Calculated properties

Within r²SCAN, ZrTiNb in C2/m is found to have a formation energy from the elements of 0.09 eV per atom.